Computed values

Within r2SCAN, SrCuH (space group R-3m) is found to have a mean atomic volume of 19.4 Å^3/atom.